formula; symmetry; case; method; result; measured
orthorhombic GaAlPAs; Pmm2; biaxially strained by -1% in the (001) plane; PBEsol; "length of lattice vector a 3.893 Å; b 3.895 Å; cell parameter along the c axis 5.613 Å; volumetric mass density 3.952 g/cm^3; average nearest-neighbor distance ⟨d_NN⟩ 2.385 Å; d_min(As–first shell) 2.428 Å"; -
orthorhombic Cr3Fe; Cmcm; biaxially strained by -1.6% in the (001) plane; r2SCAN; "length of lattice vector a 5.535 Å; b 7.898 Å; cell parameter along the c axis 4.051 Å; volumetric mass density 7.945 g/cm^3; average nearest-neighbor distance ⟨d_NN⟩ 2.401 Å; d_min(Fe–first shell) 2.398 Å"; -
triclinic C8H6N2O2Te4; P-1; biaxially strained by +1.5% in the (010) plane; r²SCAN+D3(BJ); "length of lattice vector a 4.306 Å; b 6.781 Å; cell parameter along the c axis 11.70 Å; volumetric mass density 3.412 g/cm^3; average nearest-neighbor distance ⟨d_NN⟩ 1.364 Å; d_min(Te–first shell) 2.038 Å"; -
cubic krypton; Fm-3m; under 8 GPa; HSE06+D3; "length of lattice vector a 4.879 Å; volumetric mass density 4.792 g/cm^3; average nearest-neighbor distance ⟨d_NN⟩ 3.450 Å; d_min(Kr–first shell) 3.450 Å; d_max from Kr to its first coordination shell 3.450 Å; volume change -46.76 %"; "Kr (fcc, Fm-3m) at ambient pressure: a = 5.81 Å; Kr (solid, Fm-3m) at ambient pressure: density = 2823 kg/m³ (solid at melting point)"